DFT results

r2SCAN predicts that Zr<sub>In</sub> in ordered In<sub>0.5</sub>Al<sub>0.5</sub>P (P-4m2) has an unpaired electron count at charge +1 of 0.0 and an unpaired electron count at charge 0 of 1.
r2SCAN gives Fe<sub>Hf</sub> in o-HfO<sub>2</sub> (Pca2<sub>1</sub>) an unpaired electron count at charge +1 of 3, an unpaired electron count at charge 0 of 4, an unpaired electron count at charge -1 of 5, an unpaired electron count at charge -2 of 4, an unpaired electron count at charge -3 of 3 and an unpaired electron count at charge -4 of 2.
r2SCAN gives Au<sub>i</sub> in fluorite CaF<sub>2</sub> (remark: the spin is unsure; a lower state may be missing) an unpaired electron count at charge +1 of 0.0.
r2SCAN gives Ti<sub>i</sub> in cubic La<sub>2</sub>O<sub>3</sub> (Ia-3) (remark: the spin is unsure; a lower state may be missing) an unpaired electron count at charge +4 of 0.0, an unpaired electron count at charge +3 of 1, an unpaired electron count at charge +2 of 2, an unpaired electron count at charge +1 of 3, an unpaired electron count at charge 0 of 2 and a local magnetic moment on the Ti atom in charge state +3, within its PAW sphere of 0.71 μB.
r2SCAN predicts that Mo<sub>i</sub> in ordered Mg<sub>0.125</sub>Zn<sub>0.875</sub>Se (F-43m) (ordered alloy) (remark: the spin is unsure; a lower state may be missing) has an unpaired electron count at charge +3 of 3, an unpaired electron count at charge +2 of 2, an unpaired electron count at charge +1 of 1, an unpaired electron count at charge 0 of 0.0, a local magnetic moment on the Mo atom in charge state +3, within its PAW sphere of 2.42 μB and a local magnetic moment on the Mo atom in charge state +2, within its PAW sphere of 1.64 μB.
r2SCAN predicts that Pb on Al's site in Ga7AlAs8 (F-43m) (an ordered alloy) has an unpaired electron count at charge +1 of 0.0, an unpaired electron count at charge 0 of 1 and a local magnetic moment on the Pb atom in charge state 0, within its PAW sphere of 0.09 μB.
r2SCAN gives Sr<sub>Sc</sub> in cubic Sc<sub>2</sub>O<sub>3</sub> (Ia-3) (Wyckoff 8a site, 6-fold coordinated by O, mean neighbour distance 2.12 Å) an unpaired electron count at charge +1 of 0.0.
r2SCAN predicts that Au on Si's site in HfSiO4 (I41/amd) (remark: the spin is unsure) has an unpaired electron count at charge +1 of 0.0, an unpaired electron count at charge 0 of 1, an unpaired electron count at charge -1 of 0.0, an unpaired electron count at charge -2 of 1, an unpaired electron count at charge -3 of 0.0 and a local magnetic moment on the Au atom in charge state 0, within its PAW sphere of 0.28 μB.
r2SCAN gives Ir<sub>Ga</sub> in 3C-GaP (remark: the spin is unsure) an unpaired electron count at charge +2 of 0.0, an unpaired electron count at charge +1 of 1, an unpaired electron count at charge 0 of 0.0, an unpaired electron count at charge -1 of 1, a local magnetic moment on the Ir atom in charge state +1, within its PAW sphere of 0.36 μB and a local magnetic moment on the Ir atom in charge state -1, within its PAW sphere of 0.39 μB.
r2SCAN predicts that Ag<sub>i</sub> in Zn<sub>2</sub>SnO<sub>4</sub> (P4<sub>1</sub>22) (remark: the spin is unsure; a lower state may be missing) has an unpaired electron count at charge +2 of 1, an unpaired electron count at charge +1 of 0.0 and a local magnetic moment on the Ag atom in charge state +2, within its PAW sphere of 0.36 μB.
r2SCAN+rVV10 gives K<sub>Cd</sub> in ordered Mg<sub>0.75</sub>Cd<sub>0.25</sub>Te (P-43m) (ordered alloy) an unpaired electron count at charge 0 of 1 and an unpaired electron count at charge -1 of 0.0.
r2SCAN+rVV10 predicts that Ti<sub>i</sub> in 2H-MoSe<sub>2</sub> (remark: the spin is unsure; a lower state may be missing) has an unpaired electron count at charge +2 of 2, an unpaired electron count at charge +1 of 3, a local magnetic moment on the Ti atom in charge state +2, within its PAW sphere of 1.46 μB and a local magnetic moment on the Ti atom in charge state +1, within its PAW sphere of 1.71 μB.